A Zn atom (bonded to 5 O; 3.22 Å from the defect) at interstitial H (charge -1; as H on metal; nearest metals Ga at 1.5 Å, Ga at 2.6 Å, Ga at 2.6 Å, In at 2.9 Å and Zn at 3.2 Å) in amorphous In-Ga-Zn oxide (In:Ga:Zn = 1:4:1) was studied in HSE06 on r2SCAN geometries (remark: such values missed their lab check; a learned potential made the glass; usually not the lowest form at this charge; includes a lasting rearrangement of the glass), where its QCC C_Q for Zn-67 equals 23.6 MHz. A Zn atom (bonded to 4 O; 2.99 Å from the defect) at an O vacancy holding one H (charge +1; as H on metal; the missing O was bonded to 2 In and 1 Ga; nearest metals Ga at 1.9 Å, In at 2.3 Å, In at 2.3 Å, Zn at 3.0 Å and In at 3.7 Å) in amorphous indium gallium zinc oxide with an atomic ratio of In:Ga:Zn = 1:2:1 was studied in HSE06 on r2SCAN geometries (remark: such values missed their lab check; a learned potential made the glass), where its QCC C_Q for Zn-67 equals -24.0 MHz. A Zn atom (bonded to 4 O; 3.36 Å from the defect) at an O vacancy (charge 0; the missing O was bonded to 2 In and 1 Zn; nearest metals In at 1.6 Å, Zn at 1.6 Å, In at 2.1 Å, Zn at 2.9 Å and Zn at 3.2 Å) in indium zinc oxide (amorphous, 1 In per 2 Zn) was studied in r2SCAN (remark: such values missed their lab check; a learned potential made the glass), where its QCC C_Q for Zn-67 equals 20.2 MHz and its EFG asymmetry parameter η equals 0.28. A Zn atom (bonded to 4 O; 3.33 Å from the defect) at an O vacancy (charge +2; the missing O was bonded to 3 Zn; nearest metals Zn at 2.1 Å, Zn at 2.7 Å, Zn at 2.7 Å, Ga at 3.2 Å and Zn at 3.3 Å) in gallium zinc oxide (amorphous, 1 Ga per 2 Zn) was studied in r2SCAN (remark: such values missed their lab check; a learned potential made the glass; includes a lasting rearrangement of the glass), where its QCC C_Q for Zn-67 equals 21.0 MHz and its EFG asymmetry parameter η equals 0.73. Within HSE06 on r2SCAN geometries, a Zn atom (bonded to 5 O; 2.89 Å from the defect) at interstitial H (charge -1; as a hydroxyl; nearest metals Zn at 2.3 Å, In at 2.6 Å, In at 2.6 Å, Zn at 2.9 Å and In at 3.0 Å) in amorphous indium gallium zinc oxide with an atomic ratio of In:Ga:Zn = 4:1:1 (remark: such values missed their lab check; a learned potential made the glass; it may ionize in a larger cell; metals trap two of the electrons, and in HSE06 such forms are almost never as stable as charge +1) is found to have a QCC C_Q for Zn-67 of 12.3 MHz. Within HSE06 on r2SCAN geometries, a Zn atom (bonded to 3 O; to 4 O without the defect; 1.70 Å from the defect) at an O vacancy with one H 2.3 Å away (charge -1; as H on metal; the missing O was bonded to 1 Ga and 3 Zn; the metals nearest to the vacant site are Ga at 1.5 Å, Zn at 1.7 Å, Zn at 1.7 Å, Zn at 2.6 Å and In at 3.4 Å) in amorphous indium gallium zinc oxide with an atomic ratio of In:Ga:Zn = 1:3:6 (remark: such values missed their lab check; a learned potential made the glass; metals trap two of the electrons, and in HSE06 such forms are almost never as stable as charge +1) is found to have a QCC C_Q for Zn-67 of 13.2 MHz. Within r2SCAN, a Zn atom (neighbours O at 1.87, 1.92, 1.99 and 2.43 Å; nearest metal Zn at 2.60 Å; 2.4 Å from the defect) at interstitial H (charge +1; as a hydroxyl; nearest metals Zn at 2.4 Å, Zn at 2.4 Å, Zn at 2.5 Å, In at 2.7 Å and Zn at 2.7 Å) in indium zinc oxide (amorphous, 1 In per 5 Zn) (remark: such values missed their lab check; a learned potential made the glass) is found to have a QCC C_Q for Zn-67 of 44.6 MHz and an EFG asymmetry parameter η of 0.30. Within LAK on r2SCAN geometries, a Zn atom (bonded to 4 O; 2.62 Å from the defect) at interstitial H (charge -1; as H on metal; nearest metals Zn at 1.6 Å, Zn at 1.9 Å, Ga at 2.5 Å, Zn at 2.6 Å and Ga at 3.0 Å) in amorphous In-Ga-Zn oxide (In:Ga:Zn = 1:1:2) (remark: such values missed their lab check; a learned potential made the glass; usually not the lowest form at this charge) is found to have a QCC C_Q for Zn-67 of 24.8 MHz.